Zr6CuGa2 (P-62m) was studied in DFT-r2SCAN, where its ħω_p (intraband, unscreened) equals 3.99 eV, its smallest eigenvalue of the unscreened plasma frequency tensor equals 2.46 eV, its lowest plasmon energy ħω_pl equals 15.88 eV, its −ε′/ε″ (633 nm) equals 0.03, its solar absorptance αs (opaque) equals 42 % and its T_lum (film thickness 10 nm) equals 23 %.